First-principles data

crystal, case, functional, remark, "⟨ICOHP⟩ of intact Si–O back bonds, before modification, surface Si sites taking up 1 added F [eV]", post-modification mean ICOHP of surviving back bonds to O at surface Si bonded to 1 added F [eV]
"α-quartz SiO2(10-10) with 7.6 vicinal silanols per nm², after adsorbing 4.6 HF per nm²", 1.31 nm² cell, r2SCAN+rVV10, from a provisional projection, -9.04, -9.22